DFT results

Task: estimate the DFT-r2SCAN result for intermetallic YZn$_{2}$Al$_{2}$ (I4/mmm, no. 139) (remark: metallic, and in good metals electrons carry most of the heat).
Answer: Wiedemann–Franz electronic thermal conductivity at 300 K 60 W/(m·K), K/G 1.57, longitudinal acoustic velocity 5.74 km s⁻¹, transverse wave speed c$_{T}$ 3.37 km s⁻¹, average sound velocity 3.74 km s⁻¹, Debye characteristic temperature 423 K and minimal lattice thermal conductivity (k$_{min}$) 1.0 W/(m·K)

Task: estimate the r²SCAN+U result for barium nickel oxide (Ba$_{4}$NiO$_{6}$) (R$\bar{3}$c, no. 167).
Answer: Ba 5p orbital occupancy per atom 5.8, Ba 5p-band center vs. VBM (occupied states) -11.01 eV, Ni 3d orbital occupancy per atom 8.1, Ni 3d-band center vs. VBM (occupied states) -3.56 eV, O 2p orbital occupancy per atom 5.2 and O 2p-band center vs. VBM (occupied states) -1.61 eV

Q: What does r²SCAN+rVV10 give for Cs$_{5}$P$_{2}$I (I4/mcm, no. 140)?
A: The volume is 43.9 Å³ per atom.

Task: estimate the DFT-r2SCAN result for calcium hexafluoroplatinate (C2/m, no. 12).
Answer: Bader partial charge averaged over Ca sites 1.73 e, Bader partial charge averaged over Pt sites 2.09 e and Bader partial charge averaged over F sites -0.64 e

Q: What does DFT-r2SCAN give for hexagonal TmCo4B (P6/mmm)?
A: The C$_{11}$ is 268 GPa, the C$_{12}$ is 121 GPa, the C$_{13}$ is 116 GPa, the C$_{33}$ is 335 GPa and the C$_{44}$ is 77.3 GPa.

Q: What does DFT-r2SCAN give for intermetallic YAuGa$_{3}$ (I$\bar{4}$m2, no. 119)?
A: The volume is 18.9 Å³ per atom.

Q: What does r²SCAN+rVV10 give for AuFr$_{2}$SbCl$_{6}$ (Fm$\bar{3}$m, no. 225)?
A: The energy separation between the two highest valence bands is 0.98 eV.

Q: What does r²SCAN+U+rVV10 give for Mn(SO$_{4}$)(OH)·2H$_{2}$O (P2$_{1}$/c, no. 14)?
A: The C$_{46}$ is 7.5 GPa.

Task: estimate the DFT-r2SCAN result for Cu2S (P21).
Answer: Im ε$_{inter}$ at ħω = 3 eV 8.6 and Im ε$_{inter}$ at ħω = 5 eV 6.7

Q: What does r²SCAN+U give for Rb2Pu3OsO12 (P-1)?
A: The V$_{zz}$ at the Rb nucleus is 4.81 ×10²¹ V/m², the quadrupole asymmetry parameter for rubidium is 0.61, the unsigned quadrupole coupling constant (QCC) of Rb is 15.5 MHz and the highest nuclear quadrupole resonance frequency of rubidium is 8.22 MHz.

Task: estimate the DFT-r2SCAN result for intermetallic Y$_{4}$Pd$_{3}$Cu (Pmm2, no. 25) (remark: metallic, and in good metals electrons carry most of the heat).
Answer: Wiedemann–Franz electronic thermal conductivity at 300 K 34 W/(m·K), K/G 3.17, longitudinal acoustic velocity 4.15 km s⁻¹, transverse wave speed c$_{T}$ 1.96 km s⁻¹, average sound velocity 2.20 km s⁻¹, Debye characteristic temperature 233 K and minimal lattice thermal conductivity (k$_{min}$) 0.57 W/(m·K)

Task: estimate the DFT-r2SCAN result for LaNi3Ga2 (P6/mmm).
Answer: Bader partial charge averaged over La sites 1.41 e, Bader partial charge averaged over Ni sites -0.46 e and Bader partial charge averaged over Ga sites -0.01 e

Task: estimate the DFT-r2SCAN result for intermetallic VMn$_{2}$Ru$_{3}$ (P4/mmm, no. 123).
Answer: average QTAIM atomic volume of V 9.0 Å³, average QTAIM atomic volume of Mn 10.3 Å³ and average QTAIM atomic volume of Ru 17.1 Å³

Task: estimate the DFT-r2SCAN result for Cr$_{5}$Te$_{4}$Se$_{4}$ (C2/m, no. 12).
Answer: Te local moment -0.22 μ_B

Q: What does DFT-r2SCAN give for Ag3Au8Zn2 (Cmmm)?
A: The Im ε$_{inter}$ at ħω = 3 eV is 5.6 and the Im ε$_{inter}$ at ħω = 5 eV is 4.4.

Q: What does DFT-r2SCAN give for Y$_{4}$C$_{2}$SbS (P$\bar{6}$m2, no. 187)?
A: The V$_{zz}$ at the S nucleus is 1.62 ×10²¹ V/m², the quadrupole asymmetry parameter for sulfur is 0.00, the unsigned quadrupole coupling constant (QCC) of S is 2.71 MHz and the highest nuclear quadrupole resonance frequency of sulfur is 1.36 MHz.

Q: What does DFT-r2SCAN give for CsAsO3 (P21/c)?
A: The energy separation between the two highest valence bands is 0.00 eV.

Task: estimate the r²SCAN+rVV10 result for ordered CsGdSe$_{1.5}$S$_{0.5}$ (P3m1, no. 156).
Answer: NN Gd–S separation 2.82 Å, NN Gd–Se separation 2.90 Å, NN Cs–S separation 3.50 Å and NN Cs–Se separation 3.55 Å

Task: estimate the DFT-r2SCAN result for intermetallic LaAuZn (P6$_{3}$/mmc, no. 194).
Answer: Zn 3d orbital occupancy per atom 9.9 and Zn 3d-band center vs. E$_{F}$ (occupied states) -7.49 eV

Q: What does r²SCAN+U give for FeCuYBaO$_{5}$ (P4mm, no. 99)?
A: The m$_{h}$* (ab plane) is 0.39 mₑ.

Q: What does r²SCAN+rVV10 give for cesium sodium tin chloride (CsNa$_{2}$Sn$_{2}$Cl$_{7}$) (Imm2, no. 44)?
A: The average QTAIM atomic volume of Cs is 41.7 Å³, the average QTAIM atomic volume of Na is 9.3 Å³, the average QTAIM atomic volume of Sn is 21.8 Å³ and the average QTAIM atomic volume of Cl is 34.2 Å³.

Q: What does DFT-r2SCAN give for Ba3Rh4Sn4 (I-43m)?
A: The Ba 5p orbital occupancy per atom is 5.9, the Ba 5p-band center vs. E$_{F}$ (occupied states) is -13.69 eV, the Rh 4d orbital occupancy per atom is 8.5, the Rh 4d-band center vs. E$_{F}$ (occupied states) is -2.23 eV, the Sn 5s orbital occupancy per atom is 1.6 and the Sn 5s-band center vs. E$_{F}$ (occupied states) is -7.42 eV.

Q: What does r²SCAN+U give for VK$_{2}$Cl$_{4}$F$_{2}$ (C2/m, no. 12)?
A: The E_above_hull is 14 meV/atom and the calculated density is 2.56 g/cm3.

Task: estimate the DFT-r2SCAN result for Zr2Pd3Cu4 (C2/m).
Answer: formation energy per atom -0.39 eV/atom

Q: What does r²SCAN+rVV10 give for RbHoSnBr6 (P312)?
A: The volume is 37.9 Å³ per atom.

Task: estimate the DFT-r2SCAN result for intermetallic Y$_{2}$PdSn (Amm2, no. 38).
Answer: DOS(E$_{F}$) 0.48 per eV per atom

Task: estimate the DFT-r2SCAN result for intermetallic CoPd$_{2}$Sn$_{4}$ (R$\bar{3}$m, no. 166).
Answer: DOS(E$_{F}$) 0.42 per eV per atom

Q: What does DFT-r2SCAN give for Au4Zn3 (R-3)?
A: The reflectance at a wavelength of 450 nm is 63 %, the reflectance at a wavelength of 550 nm is 64 %, the reflectance at a wavelength of 633 nm is 79 % and the reflectance at a wavelength of 650 nm is 82 %.

Q: What does DFT-r2SCAN give for yttrium scandium silicide (Y$_{5}$Sc$_{5}$Si$_{6}$) (Amm2, no. 38) (remark: metallic, and in good metals electrons carry most of the heat)?
A: The K/G is 1.26, the longitudinal acoustic velocity is 6.56 km s⁻¹, the transverse wave speed c$_{T}$ is 4.07 km s⁻¹, the average sound velocity is 4.49 km s⁻¹, the Debye characteristic temperature is 477 K and the minimal lattice thermal conductivity (k$_{min}$) is 1.0 W/(m·K).

Task: estimate the r²SCAN+U result for strontium yttrium iron oxide (Sr$_{3}$YFe$_{2}$O$_{9}$) (P$\bar{3}$m1, no. 164).
Answer: Im ε$_{inter}$ at ħω = 3 eV 5.5 and Im ε$_{inter}$ at ħω = 5 eV 1.1

Q: What does DFT-r2SCAN give for ordered HfCoIrIn$_{0.5}$Ga$_{0.5}$ (P$\bar{4}$m2, no. 115)?
A: The volume is 15.6 Å³ per atom.

Q: What does r²SCAN+rVV10 give for Cs8BeZr6Br20 (Fm-3m)?
A: The theoretical lowest direct bandgap is 1.19 eV.